Simulation summary

AlHfNi (#189) by r²SCAN → average volume per atom 15 Å³ per atom
TiSi2-type titanium digermanide, (110) facet, 8.6 Å thick film by r²SCAN → E_vac − EF 4.0 eV
AsBiK₅Rb (#187) by MACE-MPA-0 (machine-learned potential) → average volume per atom 44 Å³ per atom
SeZr₃, slab model of the (110) surface, t ≈ 8 Å, outermost Zr atoms replaced with Hf by r²SCAN → computed band-gap energy 0.0 eV
AuCaInMg (#12), (110) facet, 8.2 Å thick film by PBEsol → surface energy 1.0 J/m2
AgAuCa₆ (#139), (100) facet, 7.8 Å thick film by PET-OMAD-S (machine-learned potential) → surface energy 0.5 J/m2
Sc3RhGa3Si2 (P-62m) by PBEsol → computed band-gap energy 0.0 eV
Au₃Pd₇Zn₂ (#69), Hg_Zn, 1 in every 6 substituted by r2SCAN+SOC → electronic DOS in a window of about ±0.4 eV centered on the Fermi energy 0.671 states/eV per atom
EuGePt (#198) by HISS → electronic DOS in a window of about ±0.4 eV centered on the Fermi energy 0.201 states/eV per atom, electron spin polarization in an energy window around EF 4.49 %, highest spin moment of any atom 6.962 μB
Ni₂PtSi₃ (#160), (11-20) facet, 5.6 Å thick film by HSE12 (remark: doubtful: the cells may differ in a second way, such as a distortion that only some of them made, so their differences needn't come from the stated change) → E_vac − EF 4.9 eV
As₄W₅ (#87) by optPBE-vdW (remark: doubtful: it includes the strain energy of another functional's geometry) → formation energy per atom 0.0 eV/atom
AuAg3 (C2/m) by LDA (remark: doubtful: it includes the strain energy of another functional's geometry) → formation energy per atom 0.0 eV/atom
Cd4ZnSe2S2Te (C2) by r²SCAN → S–neighbour distance averaged over the 4 closest atoms 2.523 Å, Se–neighbour distance averaged over the 4 closest atoms 2.612 Å
MgPPd₃ (#2), P_Pd[0] (site 1 of 3), 30-atom simulation cell, with respect to the elemental phases by PET-OMat-S (machine-learned potential) → energy of formation 1.3 eV
NaLiTa2S4 (P-3m1), (11-20) surface, 8.3 Å film by mBEEF → electron affinity (EA) 3.6 eV
Zr6NbRh5 (C2/m), Mn substituting for Zr (next to 2 Nb and 6 Rh), 1 in 12 by AM05 → electronic DOS in a window of about ±0.4 eV centered on the Fermi energy 0.778 states/eV per atom, electron spin polarization in an energy window around EF 3.86 %, total spin moment per cell 4.1 μB, highest spin moment of any atom 3.756 μB
CrO₅P (#85), free-standing 2D crystal, 1 layer thick by LDA → ionization potential (IP) 7.1 eV
NiO₂ (nickel(IV) oxide) (#186), free-standing 2D crystal, 3 ML by rVV10 (remark: doubtful: two programs disagree under rVV10) → hole effective mass (harmonic mean over directions) 2.889 m_0
Ag2HgSnS2Se2 (C2), Te substituting for Se, 1 in 8 by r²SCAN → computed HOMO-LUMO energy gap ΔEHL 0.076 eV
At₂Bi₃LiO₄ (#38), (110) facet, 4.0 Å thick film by r²SCAN → surface energy 0.4 J/m2
IrNi₁₆RhTa₄ (#2) by HSE06 → average volume per atom 12 Å³ per atom
Sc₃SiTe₂ (#12), Se_Te (site 2 of 3), 1 in every 12 substituted by HSE06 → electronic DOS in a window of about ±0.4 eV centered on the Fermi energy 0.325 states/eV per atom
NbV4B6 (Cmmm), Fe substituting for V (site 2 of 2), 1 in 16 by PBEsol → ΔE_sub 1.5 eV
SrScIn, (100) film, about 7 Å thick (on the ordered crystal's own axes), with Sn for the outermost In by r²SCAN → computed band-gap energy 0.0 eV